Computed values

formula, space group, case, theory, remark, theoretical energy gap [eV], expt.
Hf4PbC2As, #187, -, rMS-RPBEl, -, 0.00, -
KInTe (potassium indium telluride), #63, -, r²SCAN+rVV10, doubtful: the gap is so narrow that the bands may be crossed or inverted, 0.02, -
La4IrSeS2, P2/m, -2.4% uniaxial strain along [001], DFT-PBEsol, -, 0.00, -
WCr10, C2/m, -0.5% biaxial strain in the (010) plane, hybrid DFT (HSE06), -, 0.00, -
PbVS3 (lead vanadium sulfide), #36, ferromagnetic, hybrid DFT (HSE06), -, 1.43, -
La9Fe2Sn3 intermetallic, #164, -, DFT-PBEsol, -, 0.00, -
ZrNb3Si2 (zirconium niobium silicide), #42, (010) in-plane biaxial strain of +1%, DFT (r2SCAN), -, 0.00, -
Ta2O5, C2/m, +2.4% uniaxial strain along [100], hybrid DFT (HSE06), -, 4.62, unstrained Ta2O5 (phase not stated): band gap 4.0 eV
SnPtS4 (tin platinum sulfide), #74, -, DFT (r2SCAN), -, 0.92, -
W2Pt4Ni3 intermetallic, #12, -, DFT (r2SCAN), -, 0.00, -
RbCuWO4 (rubidium copper tungsten oxide), #82, -, DFT (r2SCAN), -, 1.85, -
Pb3SeTe2, #15, -, vdW-DF2, -, 0.73, -
V2Mn3CoSi2 (vanadium manganese cobalt silicide), #160, -, DFT (r2SCAN), -, 0.00, -
InAl5Sb6 (indium aluminum antimonide), #6, -, DFT (LDA), -, 0.90, -
LiLuS2, R-3m, -4.5% biaxial strain in the (0001) plane, hybrid DFT (HSE06), -, 2.48, -
NiCo3Ge3Si, R3, -, hybrid DFT (HSE06), -, 0.00, -